formula, space group, theory, bulk modulus [GPa]
CaLaMg2Au4, R-3m, DFT-r2SCAN, 60
LaIr6Ge4, P-6m2, DFT-r2SCAN, 227
Sr5Bi2OS, P4/mmm, r2SCAN+rVV10, 44
Ta6Ru5Rh, C2/m, DFT-r2SCAN, 266
SrFePdAl5, Imm2, DFT-r2SCAN, 74
Mg2PtZn3, R-3m, DFT-r2SCAN, 104
Ca2CrRuO6, C2/m, r2SCAN+U, 185
Y3VO6, R-3, r2SCAN+U, 159
PdPt4Ag4, I4/mmm, DFT-r2SCAN, 168
SmNbO4, C2/c, DFT-r2SCAN, 140
Er2AlSi2, Immm, DFT-r2SCAN, 98
SnIrSe, P2_1/c, DFT-r2SCAN, 131